optB88-vdW//rev-vdW-DF2 run on adsorbed AlH(CH3)2 → adsorbed Al(CH3)2 + adsorbed H on η2-CuAl(001) with Al/Cu termination, lattice axes labelled so that b < c < a (remark: the same calculation in rev-vdW-DF2 missed its lab check) finished: activation energy from the adsorbed reactant = 0.74 eV, apparent activation energy relative to the gas-phase reactant = -1.01 eV
ωB97M-V//ωB97X-D3(BJ) run on product complex of the gas-phase protolysis Ir(CH2CHCHCH2)Cp + CH3OH → Ir(CH2CHCHCH2)(CH3O) + CpH, singlet (remark: not checked against measurements) finished: enthalpy relative to the separated reactants at 298 K = 86.9 kJ mol⁻¹
r2SCAN run on substitutional B on an Si site at the coincidence interface between tetragonal MoSi2(110) and Ti(0001), one solute atom per 0.71 nm², matched at 4:9 surface cells, rotated by 0.1°, Ti strained by 2.8% and 2.5% (remark: not checked against measurements; an idealized interface, with no sites tried inside the Ti; a lower structure may exist; a lower, rearranged form isn't counted; the solute relaxes over 1 Å off that site) finished: ΔE_seg for the lowest-energy segregation site, bulk MoSi2 substitutional reference (negative = attractive) = -1.10 eV
r2SCAN run on Zn_Ru in a-Ru70Ta30, mean over sites (remark: not checked against measurements; a learned potential made the glass; sites were chosen for an easy hop of the host's atom) finished: solute–vacancy binding energy for an adjacent Ru vacancy (positive = attraction) = 0.19 eV, hopping barrier to a neighbouring vacant Ru site = 0.21 eV
RPBE at r2SCAN's lattice run on tetragonal GeO2, nitrogen–nitrogen complex (N(O)–N(O)), charge -1, C1 symmetry, local vibrational mode: the highest of 2 (remark: its lab check passed, but had no case like this) finished: harmonic vibrational frequency = 929 cm-1
ωB97M-V//ωB97X-D3(BJ) run on gaseous CrO2(OEt)2, name: diethoxodioxochromium finished: O 2p component of the MO emptied upon vertical ionization = 79 %, C 2p component of the MO emptied upon vertical ionization = 12 %, H 1s component of the MO emptied upon vertical ionization = 6 %, hole-orbital RMS radius (vertical ionisation) = 2.0 Å
r2SCAN-D4//ωB97X-D3(BJ) run on product complex of the gas-phase protolysis Ni(CH2CHCH2)Cp + CH3SH → Ni(CH2CHCH2)(CH3S) + CpH, singlet (remark: not checked against measurements) finished: enthalpy relative to the separated reactants at 298 K = -2.3 kJ mol⁻¹
ωB97M-V/C-PCM//B3LYP-D4 run on the aqueous cleavage of the Si-O bond of SiH(CH3)2-OSiH3 (a cluster model of a silylated oxide or low-k film) by acid hydrolysis with H3O⁺, 3 further explicit waters, etchant at 1 mol/L, associative path (remark: this method missed its lab check; probably too high, as the hydronium must stay beside the bond) finished: largest free energy barrier at 25 °C measured from the reactants or any preceding minimum = 81.3 kJ mol⁻¹, per-bond log10 TST rate (rate in s⁻¹) for 1 M etchant at T = 25 °C = -1.5